Calculated properties

[DFT-r2SCAN] PtInGa4 (space group P21/m): states at the Fermi level per eV per atom of its element (Pt 5d) = 0.17, states at the Fermi level per eV per atom of its element (In 5s) = 0.10, states at the Fermi level per eV per atom of its element (In 5p) = 0.21, states at the Fermi level per eV per atom of its element (Ga 4s) = 0.079, states at the Fermi level per eV per atom of its element (Ga 4p) = 0.23
[DFT-r2SCAN] triclinic copper germanide Cu₁₃Ge₂ (space group #2): states at the Fermi level per eV per atom of its element (Cu 3d) = 0.088, states at the Fermi level per eV per atom of its element (Ge 4s) = 0.085, states at the Fermi level per eV per atom of its element (Ge 4p) = 0.37
[DFT-r2SCAN] rhombohedral intermetallic Zr₃TaZn₈ (space group #160): states at the Fermi level per eV per atom of its element (Zr 4d) = 0.70, states at the Fermi level per eV per atom of its element (Ta 5d) = 1.07, states at the Fermi level per eV per atom of its element (Zn 3d) = 0.012
[DFT-r2SCAN] Ru2GeSb (space group Pmc21): states at the Fermi level per eV per atom of its element (Ru 4d) = 0.43, states at the Fermi level per eV per atom of its element (Ge 4s) = 0.017, states at the Fermi level per eV per atom of its element (Ge 4p) = 0.093, states at the Fermi level per eV per atom of its element (Sb 5s) = 0.019, states at the Fermi level per eV per atom of its element (Sb 5p) = 0.13
[DFT-r2SCAN] trigonal yttrium bismuth sulfide Y₃BiS₂ (space group #164): states at the Fermi level per eV per atom of its element (Y 4d) = 0.56, states at the Fermi level per eV per atom of its element (Bi 6s) = 0.005, states at the Fermi level per eV per atom of its element (Bi 6p) = 0.11, states at the Fermi level per eV per atom of its element (S 3p) = 0.058
[DFT-r2SCAN] Ta2NbPt3 (space group Pmma): states at the Fermi level per eV per atom of its element (Ta 5d) = 0.49, states at the Fermi level per eV per atom of its element (Nb 4d) = 0.75, states at the Fermi level per eV per atom of its element (Pt 5d) = 0.27
[DFT-r2SCAN] tetragonal Yb₄As₂O (space group #139): states at the Fermi level per eV per atom of its element (Yb 5d) = 0.025, states at the Fermi level per eV per atom of its element (Yb 4f) = 0.20, states at the Fermi level per eV per atom of its element (As 4s) = 0.002, states at the Fermi level per eV per atom of its element (As 4p) = 0.024, states at the Fermi level per eV per atom of its element (O 2p) = 0.019
[DFT-r2SCAN] tetragonal lanthanum nickel rhodium silicide La₂Ni₃RhSi₄ (space group #115): states at the Fermi level per eV per atom of its element (La 5d) = 0.65, states at the Fermi level per eV per atom of its element (La 4f) = 0.070, states at the Fermi level per eV per atom of its element (Ni 3d) = 0.37, states at the Fermi level per eV per atom of its element (Rh 4d) = 0.50, states at the Fermi level per eV per atom of its element (Si 3p) = 0.32
[DFT-r2SCAN] tetragonal intermetallic Nb₂AuSn (space group #139): states at the Fermi level per eV per atom of its element (Nb 4d) = 0.46, states at the Fermi level per eV per atom of its element (Au 5d) = 0.090, states at the Fermi level per eV per atom of its element (Sn 5s) = 0.013, states at the Fermi level per eV per atom of its element (Sn 5p) = 0.13
[DFT-r2SCAN] tetragonal intermetallic BaIr₂Sn₂ (space group #139): states at the Fermi level per eV per atom of its element (Ba 5d) = 0.22, states at the Fermi level per eV per atom of its element (Ir 5d) = 0.25, states at the Fermi level per eV per atom of its element (Sn 5s) = 0.035, states at the Fermi level per eV per atom of its element (Sn 5p) = 0.19
[DFT-r2SCAN] tetragonal silver gold fluoride Ag₂AuF (space group #123): states at the Fermi level per eV per atom of its element (Ag 4d) = 0.035, states at the Fermi level per eV per atom of its element (Au 5d) = 0.058, states at the Fermi level per eV per atom of its element (F 2p) = 0.046
[DFT-r2SCAN] monoclinic intermetallic Hf₈Co₂Pt (space group #12): states at the Fermi level per eV per atom of its element (Hf 5d) = 0.54, states at the Fermi level per eV per atom of its element (Co 3d) = 0.25, states at the Fermi level per eV per atom of its element (Pt 5d) = 0.35
[r2SCAN+rVV10] monoclinic barium platinum phosphide Ba₁₂Pt₅P (space group #12): states at the Fermi level per eV per atom of its element (Ba 5d) = 0.61, states at the Fermi level per eV per atom of its element (Pt 5d) = 0.038, states at the Fermi level per eV per atom of its element (P 3p) = 0.58
[DFT-r2SCAN] tetragonal lanthanum palladium platinum germanide La₂PdPt₃Ge₄ (space group #115): states at the Fermi level per eV per atom of its element (La 5d) = 0.68, states at the Fermi level per eV per atom of its element (La 4f) = 0.097, states at the Fermi level per eV per atom of its element (Pd 4d) = 0.36, states at the Fermi level per eV per atom of its element (Pt 5d) = 0.33, states at the Fermi level per eV per atom of its element (Ge 4s) = 0.065, states at the Fermi level per eV per atom of its element (Ge 4p) = 0.40
[DFT-r2SCAN] tetragonal intermetallic Hf₃CoRu₂ (space group #123): states at the Fermi level per eV per atom of its element (Hf 5d) = 0.39, states at the Fermi level per eV per atom of its element (Co 3d) = 0.27, states at the Fermi level per eV per atom of its element (Ru 4d) = 0.17
[DFT-r2SCAN] tetragonal Ti₂Si₂AsSe (space group #99): states at the Fermi level per eV per atom of its element (Ti 3d) = 0.56, states at the Fermi level per eV per atom of its element (Si 3p) = 0.12, states at the Fermi level per eV per atom of its element (As 4s) = 0.010, states at the Fermi level per eV per atom of its element (As 4p) = 0.37, states at the Fermi level per eV per atom of its element (Se 4p) = 0.16
[DFT-r2SCAN] hexagonal SnY₄C₂S (space group #187): states at the Fermi level per eV per atom of its element (Y 4d) = 0.21, states at the Fermi level per eV per atom of its element (Sn 5s) = 0.026, states at the Fermi level per eV per atom of its element (Sn 5p) = 0.35, states at the Fermi level per eV per atom of its element (C 2p) = 0.014, states at the Fermi level per eV per atom of its element (S 3p) = 0.010
[DFT-r2SCAN] tetragonal calcium hafnium platinum arsenide Ca₂HfPt₇As₃ (space group #119): states at the Fermi level per eV per atom of its element (Ca 3d) = 0.15, states at the Fermi level per eV per atom of its element (Hf 5d) = 0.13, states at the Fermi level per eV per atom of its element (Pt 5d) = 0.27, states at the Fermi level per eV per atom of its element (As 4s) = 0.027, states at the Fermi level per eV per atom of its element (As 4p) = 0.30
[r2SCAN+rVV10] trigonal silver rhodium bromide Ag₂RhBr₆ (space group #162): states at the Fermi level per eV per atom of its element (Ag 4d) = 0.98, states at the Fermi level per eV per atom of its element (Rh 4d) = 0.63, states at the Fermi level per eV per atom of its element (Br 4p) = 0.81
[r2SCAN+rVV10] hexagonal dysprosium iron antimonide Dy₆FeSb₂ (space group #189): states at the Fermi level per eV per atom of its element (Dy 5d) = 0.91, states at the Fermi level per eV per atom of its element (Fe 3d) = 0.47, states at the Fermi level per eV per atom of its element (Sb 5s) = 0.011, states at the Fermi level per eV per atom of its element (Sb 5p) = 0.13
[DFT-r2SCAN] orthorhombic intermetallic CaLa₃Cu₂ (space group #26): states at the Fermi level per eV per atom of its element (Ca 3d) = 0.59, states at the Fermi level per eV per atom of its element (La 5d) = 1.14, states at the Fermi level per eV per atom of its element (La 4f) = 0.13, states at the Fermi level per eV per atom of its element (Cu 3d) = 0.084
[DFT-r2SCAN] La3AuIn3 (space group C2/m): states at the Fermi level per eV per atom of its element (La 5d) = 0.72, states at the Fermi level per eV per atom of its element (La 4f) = 0.076, states at the Fermi level per eV per atom of its element (Au 5d) = 0.078, states at the Fermi level per eV per atom of its element (In 5s) = 0.018, states at the Fermi level per eV per atom of its element (In 5p) = 0.49
[r2SCAN+rVV10] orthorhombic barium platinum bismuth antimonide BaPtBiSb (space group #63): states at the Fermi level per eV per atom of its element (Ba 5d) = 0.19, states at the Fermi level per eV per atom of its element (Pt 5d) = 0.22, states at the Fermi level per eV per atom of its element (Bi 6s) = 0.033, states at the Fermi level per eV per atom of its element (Bi 6p) = 0.30, states at the Fermi level per eV per atom of its element (Sb 5s) = 0.033, states at the Fermi level per eV per atom of its element (Sb 5p) = 0.31
[r2SCAN+rVV10] Sr2PdBi3 (space group Pmm2): states at the Fermi level per eV per atom of its element (Sr 4d) = 0.17, states at the Fermi level per eV per atom of its element (Pd 4d) = 0.17, states at the Fermi level per eV per atom of its element (Bi 6s) = 0.027, states at the Fermi level per eV per atom of its element (Bi 6p) = 0.35